[r²SCAN] BiSO₃F (P2₁/m): computed band gap = 3.8 eV